Task: estimate the HSE06 on r²SCAN geometries result for an O atom (bonded to 2 In and 1 Ga; 3.13 Å from the defect) at an O vacancy (charge 0; the missing O was bonded to 1 Ga and 3 Zn; nearest metals Ga at 1.6 Å, Zn at 1.8 Å, Zn at 1.8 Å, Zn at 3.1 Å and Ga at 3.4 Å) in a-InGaZnO4 cooled at a rate of 3 × 10¹² K/s (remark: such values missed their lab check; a learned potential made the glass).
Answer: C_Q (e²qQ/h) of ¹⁷O 4.15 MHz